Computed values

Formula	Space group	Functional	Formation enthalpy [eV/atom]
trigonal NaBa2PI2	P-3m1, trigonal	r²SCAN+rVV10	-1.63